Simulation summary

SrCaSeS3 [C2]
functional: HSE06+D3
calculated band gap: 1.90 eV

BaCaS₂ [R-3m]
functional: HSE06 hybrid DFT
calculated band gap: 3.06 eV

ReTc₅Sn₂As₁₂ [Fmm2]
functional: r2SCAN+rVV10
calculated band gap: 0.80 eV

elpasolite CLLB
functional: HSE06 hybrid DFT
calculated band gap: 5.32 eV

YCd₄O(BO₃)₃ [Cm]
functional: HSE06 hybrid DFT
calculated band gap: 3.75 eV

K₄P₃H₇ [R3]
functional: GW (G0W0@r2SCAN)
calculated band gap: 5.27 eV

Ca₈SnO₆ [Cmmm]
functional: r2SCAN meta-GGA
calculated band gap: 0.07 eV

potassium nitrate [C2/c]
functional: HSE06 hybrid DFT
calculated band gap: 5.16 eV

ThOBr₂ [P2₁/m]
functional: HSE06 hybrid DFT
calculated band gap: 5.11 eV

RbAg₃Te₂ [C2/m]
functional: r2SCAN meta-GGA
calculated band gap: 0.63 eV

Ba2CuWO6 [I4/mmm]
functional: r2SCAN meta-GGA
calculated band gap: 1.41 eV

HgAl₂O₄ [Fd-3m]
functional: HSE06 hybrid DFT
calculated band gap: 2.95 eV